A (010)-oriented surface of CaHfSi$_2$ [Amm2] (film 10.0 angstroms in thickness) was studied in DFT-PBEsol (remark: doubtful: it includes the strain energy of another functional's geometry), where its surface energy per unit area equals 1.77 J/m².

Within DFT (LDA), a (010)-oriented surface of SiO$_2$ (silicon dioxide) [Pna2$_1$] (film 10.7 angstroms in thickness) (remark: doubtful: it includes the strain energy of another functional's geometry) is found to have a surface energy per unit area of 2.07 J/m². Experiment gives SiO2 (phase not stated) a mean surface energy of 0.307 J/m² (silica).

A (001)-oriented surface of MgC$_2$ (magnesium acetylide) [I4/mmm] (film 14.1 angstroms in thickness) was studied in DFT-PBE, where its surface energy per unit area equals 1.01 J/m².

A (100)-oriented surface of Ga$_3$P$_2$As [I$\bar{4}$m2] (film 7.7 angstroms in thickness) was studied in DFT-r2SCAN (remark: doubtful: it includes the strain energy of another functional's geometry), where its surface energy per unit area equals 0.81 J/m².

Within DFT-PBEsol, the (010) surface of PdNiSi2 [Pmc21] (17.8 Å film) (remark: doubtful: it includes the strain energy of another functional's geometry) is found to have a surface energy per unit area of 2.05 J/m².

Within vdW-DF-cx, a (010)-oriented surface of VNbS$_4$ [Cmmm] (film 12.4 angstroms in thickness) (remark: doubtful: it includes the strain energy of another functional's geometry) is found to have a surface energy per unit area of 0.59 J/m².

A (110)-oriented surface of L10 NiCu (film 10.5 angstroms in thickness) was studied in DFT-PBEsol, where its surface energy per unit area equals 2.26 J/m².

Within PET-OMat-S (machine-learned potential), a (010)-oriented surface of Zr$_4$CrN$_5$ [Immm] (film 4.5 angstroms in thickness) is found to have a surface energy per unit area of 1.05 J/m².

A (11$\bar{2}$0)-oriented surface of YAl$_2$Ge$_2$ [P$\bar{3}$m1] (film 6.4 angstroms in thickness) was studied in DFT-PBEsol, where its surface energy per unit area equals 1.05 J/m².

The (11-20) surface of ScAlO3 [R3c] (10.2 Å film) was studied in DFT-PBEsol (remark: doubtful: it includes the strain energy of another functional's geometry), where its surface energy per unit area equals 1.81 J/m².

The (001) surface of Pt2Mo-type VNi2 [Immm] (11.3 Å film) was studied in PW91 (remark: doubtful: it includes the strain energy of another functional's geometry), where its surface energy per unit area equals 2.63 J/m².

Within DFT-PBE, a (100)-oriented surface of argutite (germanium oxide) (film 4.5 angstroms in thickness) is found to have a surface energy per unit area of 0.74 J/m².

Within PET-OMat-S (machine-learned potential), a (001)-oriented surface of fcc copper (film 5.3 angstroms in thickness) is found to have a surface energy per unit area of 1.62 J/m². In experiments on Cu (Fm-3m), the mean surface energy is 1.78 J/m².

Within DFT (LDA), the (001) surface of MnP-type NiSi [Pnma] (13.7 Å film) is found to have a surface energy per unit area of 2.22 J/m².

A (010)-oriented surface of ordered NbAs$_{0.5}$P$_{0.5}$ [Pc] (film 14.5 angstroms in thickness) was studied in SevenNet-0 (machine-learned potential), where its surface energy per unit area equals 1.37 J/m².

A (11$\bar{2}$0)-oriented surface of ordered Sn$_{0.5}$Si$_{0.5}$C [P3m1] (film 5.0 angstroms in thickness) was studied in PBE+D3(BJ) (remark: doubtful: it includes the strain energy of another functional's geometry), where its surface energy per unit area equals 2.13 J/m².